{"formula": "Ba2LaIn4B4N4", "sg": "P-6m2", "xc": "PBEsol, at 300 K with vibrations", "volume at 300 K with vibrations by PBEsol [Å³ per atom]": 20.66}